First-principles data

- tetragonal Sr2Cu2ZnO2S2 (I4/mmm): LDA (remark: doubtful: it includes the strain energy of another functional's geometry) formation energy -1.68 eV atom⁻¹
- rhombohedral Sc-Co-Al compound Sc2Co3Al (R-3m): HISS near-Fermi-level density of states (DOS, window half-width ≈ 0.4 eV) 0.568 states/eV per atom
- Ta4Ga2N (Pbam), neutral Ga vacancy, 28-atom cell: GGA-PBEsol near-Fermi-level density of states (DOS, window half-width ≈ 0.4 eV) 0.513 states/eV per atom
- hexagonal Cr4InAlC2 (chromium indium aluminum carbide) (P-6m2), (11-20) face, 7.2 Å thick film: r²SCAN (remark: doubtful) near-Fermi-level density of states (DOS, window half-width ≈ 0.2 eV) 0.540 states/eV per atom, spin polarization near the Fermi level 41.85 %, maximum site-projected spin moment 2.989 μ_B
- tetragonal ZnHfN2 (zinc hafnium nitride) (I-42d): GGA-PBEsol G_H 48.63 GPa, isotropic Young's modulus in the Voigt–Reuss–Hill (VRH) scheme 132.0 GPa, elastic modulus C11 183.0 GPa, elastic modulus C12 131.1 GPa, elastic modulus C13 136.5 GPa
- HfZr2S3Se3 (Cm), sheet, 1 layer: r²SCAN+D3(BJ) (remark: doubtful) average electron effective mass 0.46 m_0
- tetragonal InGa2Te4 (indium gallium telluride) (I-4), neutral tellurium vacancy (VTe), pure-element reservoirs, 35-atom supercell: MS0 (remark: doubtful: it includes the strain energy of another functional's geometry) defect formation enthalpy ΔH_f -0.97 eV
- trigonal Au-Cu-In-Sn compound Au3CuIn2Sn6 (P-3m1), (10-10) face, 11.4 Å thick film: GGA-PBEsol near-Fermi-level density of states (DOS, window half-width ≈ 0.2 eV) 0.404 states/eV per atom
- orthorhombic V3AsN (Cmcm): HSE near-Fermi-level density of states (DOS, window half-width ≈ 0.2 eV) 0.473 states/eV per atom
- monoclinic W4MoS6Te4 (Cm), 2D form, 2-layer slab: r²SCAN+D3(BJ)-ATM (remark: doubtful) ionisation energy 4.38 eV
- tetragonal Pt-Ag compound PtAg8 (I4/mmm): HISS volume per atom 17.3 Å3/atom
- ZrRhSb (F-43m), Pb substituting for Sb, 12.5% Pb: r²SCAN a 6.313 angstrom, mean dopant-site bond length (CN = 4) 2.786 angstrom, relative change in volume per atom 0.710 %
- Ru-Al compound RuAl8, (100) slab, slab thickness ca. 13 Å, Miller indices {110} referred to the underlying cubic lattice: N12 vacuum work function 3.68 eV
- tetragonal Hf4ZrC5 (hafnium zirconium carbide) (I4/m): GGA-PBEsol incompressibility 247 GPa
- rhombohedral V2Ti2MoC5 (vanadium titanium molybdenum carbide) (R3m): r²SCAN near-Fermi-level density of states (DOS, window half-width ≈ 0.4 eV) 0.437 states/eV per atom
- trigonal Hf8C3N3S2 (P-3m1), neutral carbon vacancy (VC) (site 2 of 2), pure-element reservoirs, 48-atom supercell: r²SCAN defect formation enthalpy ΔH_f 2.42 eV